Simulation summary

r2SCAN+D3(BJ) run on 2H-VTe2 (No. 194), lattice parameters set to TaTe2 values finished: mean distance to the nearest neighbour = 2.728 Å, mean distance from the V site to its 6 nearest neighbours = 2.728 Å